Simulation summary

CsCuUSe3 (space group Cmcm) | HSE06 hybrid DFT | calculated smallest valence-to-conduction band separation at the same k-point: 2.22 eV
Hf6Ni2N (space group C2/m) | r2SCAN meta-GGA | real part of the dielectric function at 633 nm: -1.6 | imaginary dielectric function ε2(633 nm): 19
TiTaZn (space group Cmme) | r2SCAN meta-GGA | unsigned on-site spin magnetic moment (Ti, w/ SOC): 0.62 Bohr magnetons
Ca4ZrTi3Si4O20 (space group P-1) | r2SCAN meta-GGA | Zr 4d orbital occupancy per atom: 1.7 | DOS-weighted average of E − E_VBM over occupied Zr 4d states: -3.08 eV | Ti 3d orbital occupancy per atom: 1.9 | DOS-weighted average of E − E_VBM over occupied Ti 3d states: -2.96 eV | Si 3p orbital occupancy per atom: 0.9 | DOS-weighted average of E − E_VBM over occupied Si 3p states: -3.98 eV
Na3PaNp3S8 (space group R-3m) | r²SCAN shifted to the HSE06 gap | calculated absorption threshold measured from the band-gap energy: 0.12 eV | direct-transition absorption onset at α = 10 × 10⁴ cm⁻¹: 2.31 eV | 589 nm absorption coefficient due to k-conserving transitions: 8.2 per μm | photovoltaic efficiency limit of a 0.5 μm film from direct optical transitions: 28.4 %
Y2MgAg2 (space group P4/mbm) | r2SCAN meta-GGA | shear modulus: 13.2 GPa | elastic modulus (E): 37.2 GPa | Poisson's ratio ν: 0.40 | mass density: 5.70 g/cm³ | bulk modulus: 64.0 GPa | Ranganathan–Ostoja-Starzewski anisotropy index: 0.32
Sr4CaMg3 (space group Pmmm) | r2SCAN meta-GGA (remark: metallic, and in good metals electrons carry most of the heat) | K/μ: 2.13 | longitudinal sound velocity: 3.48 km/s | shear wave velocity: 1.87 km/s | Debye velocity: 2.09 km/s | Debye temperature TD: 182 K | minimal lattice thermal conductivity (k_min): 0.34 W/(m·K)
TiMn3Rh4 (space group P4/mmm) | r2SCAN meta-GGA | formation enthalpy: -0.59 eV atom⁻¹